Simulation summary

[HSE06 on r²SCAN geometries] amorphous In-Ga mixed oxide with a molar In-to-Ga ratio of 1:5, Ga atom (neighbours O at 1.86, 1.89 and 1.89 Å; nearest metal Ga at 2.86 Å; 1.94 Å from the defect) with the most spin in its sphere at an O vacancy holding one H (charge 0; as H on metal; the missing O was bonded to 3 Ga; nearest metals Ga at 1.9 Å, Ga at 1.9 Å, Ga at 2.0 Å, Ga at 3.1 Å and Ga at 3.6 Å) (remark: not checked against measurements; a learned potential made the glass; this method's Ga and In couplings were 30 to 70% too small in two measured radicals; the isotropic part lacks core polarization; this form is never the stable one in HSE06): isotropic ⁶⁹Ga hyperfine coupling = 3932 MHz, principal ⁶⁹Ga hyperfine value (smallest in size) = 3839 MHz, principal ⁶⁹Ga hyperfine value (middle in size) = 3841 MHz, principal ⁶⁹Ga hyperfine value (largest in size) = 4115 MHz
[rev-vdW-DF2] hydroxyl-terminated α-Al2O3(0001) (15.3 μ-OH/nm²), band of the O-H stretch of OH bonded to two Al (the lower in wavenumber of 2 such; one mode per cell) at the reacting site before the step O-H* + SiH2Cl2 → O-SiH2Cl* + HCl, 1.4 nm² cell: mean length of the stretching bonds = 0.972 Å
[r2SCAN] O interstitial defect in amorphous InGaZnO4, cooling rate = 270 K/ps, at a site where it rests at charge 0 as a peroxide ion, with O bonded to In at 2.18 Å, In at 2.21 Å, and O bonded to In at 2.11 Å, Fermi level at the conduction band minimum, against ½O2 (remark: a learned potential made the glass; not checked against measurements, and a related check on crystals missed; a single hole may be bound too weakly; one site in one model): formation energy (charge -1) = 0.33 eV
[scalar-relativistic r²SCAN] isolated neutral Rh–Bi atom pair, lowest electronic state found: energy of the next electron configuration found above the lowest (2 Å apart) = 0.41 eV, energy of the next electron configuration found above the lowest (2.2 Å apart) = 0.12 eV, energy of the next electron configuration found above the lowest (2.4 Å apart) = 0.07 eV